Within DFT (r2SCAN), interstitial H in amorphous In-Ga-Zn oxide (In:Ga:Zn = 2:1:3) (mean over sites) (remark: a learned potential made the glass; not checked against measurements; the RPA puts such levels lower in energy; some of its traps are shallow in r2SCAN, and may ionise in a larger cell) is found to have a transition level below conduction band (+1/-1) of -0.92 eV and a transition level below conduction band (+1/-1, after any downhill hop at each charge) of -0.92 eV.
Within transition-state theory on ωB97M-V//r2SCAN+rVV10, the reaction GeH4(g) + Cl* → GeH3* + HCl(g) (exchange with a surface group; the two bonds swap partners) at a surface Si atom on chlorine-passivated silicon (110) surface (surface supercell of 1.25 nm²) (remark: not checked against measurements; includes the strain of a crowded layer) is found to have a log10 of the rate of crossing the barrier in s⁻¹ (from the gas at 1 Torr, per free site, 400 °C) of -24.0, a log10 of the rate of crossing the barrier in s⁻¹ (from the gas at 1 Torr, per free site, 600 °C) of -17.9, a log10 of the rate of crossing the barrier in s⁻¹ (from the gas at 1 Torr, per free site, 800 °C) of -14.0 and a log10 of the rate of crossing the barrier in s⁻¹ (from the gas at 1 Torr, per free site, 1000 °C) of -11.3.
Within ωB97X-D3(BJ), gaseous Zn(allyl)⁺ (singlet, cation of: (allyl)zinc) is found to have a Hirshfeld charge on the Zn atom of 0.73 e and a Hirshfeld charge on the allyl ligand of 0.27 e.
the gas-phase dissociative ionization e⁻ + TiF2Cl → TiF2⁺ + Cl + 2 e⁻ was studied in PBE0-D3(BJ)//ωB97X-D3(BJ) (remark: not checked against measurements), where its thermochemical threshold energy at 0 K equals 12.65 eV.